DFT results

PBE+D3(BJ) run on ordered In₀.₅Ga₀.₅Se (No. 8), sheet, 2 monolayers (remark: doubtful) finished: ionization energy = 5.61 eV
DFT (PBE) run on Sn₈CuAu (No. 21) finished: average volume per atom = 25.4 Å³ per atom